r2SCAN+rVV10 predicts that K2MoO2S2 [C2/c, no. 15] has an EFG Vzz (S) of 3.36 ×10²¹ V/m², an EFG asymmetry (S) of 0.63, a S NQCC (absolute value) of 5.64 MHz and a highest ν_NQR(S) of 3.00 MHz.
DFT (r2SCAN) gives intermetallic CaLa5Ag4 [P4/mmm, no. 123] an EFG Vzz (Ca) of 0.09 ×10²¹ V/m², an EFG asymmetry (Ca) of 0.59, a Ca NQCC (absolute value) of 0.090 MHz and a highest ν_NQR(Ca) of 0.019 MHz.
r2SCAN+rVV10 predicts that C16H11NO [P-1, no. 2] has an EFG Vzz (O) of 16.1 ×10²¹ V/m², an EFG asymmetry (O) of 1, an O NQCC (absolute value) of 9.96 MHz, a highest ν_NQR(O) of 2.64 MHz, an EFG Vzz (N) of -8.78 ×10²¹ V/m² and an EFG asymmetry (N) of 0.18.
DFT (r2SCAN) gives intermetallic Zr6TiAl5 [Immm, no. 71] an EFG Vzz (Ti) of -1.41 ×10²¹ V/m², an EFG asymmetry (Ti) of 0.37, a Ti NQCC (absolute value) of 8.40 MHz and a highest ν_NQR(Ti) of 1.77 MHz.